First-principles data

## CdCu2SiS4 [I-42m]
DFT-r2SCAN results
magnetic moment: 0.00 μB/atom

## PtBi7Sb24S48 [P1]
r2SCAN+rVV10 results
remark: the magnetic order is undecided
magnetic moment: 0.01 μB/atom

## ordered Ba0.5Sr3.5MnTi3O12 [Amm2]
r2SCAN+U results
magnetic moment: 0.00 μB/atom

## Cu3Na2Ge4O12 [P-1]
DFT-r2SCAN results
remark: the magnetic order is undecided
magnetic moment: 0.05 μB/atom

## Ag3SrSb2 [C2/m]
DFT-r2SCAN results
magnetic moment: 0.00 μB/atom

## BiSb2Te3 [P-3m1]
DFT (LDA) results
magnetic moment: 0.00 μB/atom

## α-BeO
DFT-HSE06 results
magnetic moment: 0.00 μB/atom

## FeCe3C3 [Cmcm]
DFT-r2SCAN results
magnetic moment: 0.42 μB/atom